DFT results

Within r2SCAN+rVV10, the Zr2PS2 homobilayer (remark: this method failed a lab check: work of separation) is found to have a work of adhesion (W_ad) of 0.324 J/m^2.
Within r2SCAN+rVV10, orthorhombic TlAgTe(001) deposited on tetragonal Sr4As2O(101) is found to have an ideal work of separation (W_sep) of 1.16 J/m^2, a shortest film–substrate distance of 2.47 Å and an interfacial dipole shift of 1.50 eV.
Within r2SCAN+rVV10, Pnma YF3(101) on C2/c LaNbO4(22-1) is found to have an ideal work of separation (W_sep) of 1.44 J/m^2, a shortest film–substrate distance of 2.21 Å and an interfacial dipole shift of 0.292 eV.
Fm-3m LiI(110) on Pnma CaSnO3(010) was studied in r2SCAN+rVV10, where its ideal work of separation (W_sep) equals 0.821 J/m^2, its shortest film–substrate distance equals 1.87 Å and its interfacial dipole shift equals 0.563 eV.
Within r2SCAN+rVV10, Ag(111) on Al-ended Nb2AlC(0001) (211 MAX structure) is found to have a separation work of 2.60 J/m^2, an effective work of adhesion min(W_sep, 2γ_metal) of 2.48 J/m^2, a Young contact angle θ_Y of 0 deg and an interfacial separation of 2.28 Å.
Within r2SCAN+rVV10, trigonal MgBr2(0001) deposited on hexagonal InGaO3(0001) is found to have an ideal work of separation (W_sep) of 0.190 J/m^2, a shortest film–substrate distance of 3.26 Å and an interfacial dipole shift of -0.166 eV.
orthorhombic Cr3C2(001) deposited on tetragonal SnO2(100) was studied in r2SCAN+rVV10 (remark: this method failed a lab check: work of separation), where its ideal work of separation (W_sep) equals 3.16 J/m^2.
the InSe homobilayer was studied in r2SCAN+rVV10 (remark: this method failed a lab check: work of separation), where its work of adhesion (W_ad) equals 0.241 J/m^2.